Calculated properties

Calculations on the (110) surface of TaNi2Al (space group Fm-3m) (6.3 Å film) with r2SCAN+rVV10 yield a density of electronic states g(E) within roughly 0.2 eV on either side of the Fermi level of 0.856 states/eV per atom. Calculations on Ti2Co3Ni4Al5 (space group P4mm) with DFT (PBEsol) yield an E_f of -0.58 eV/atom.